Simulation summary

LiVSi2O6 (space group P21/c)
functional: r2SCAN+U
magnetic moment: 0.0 μB per atom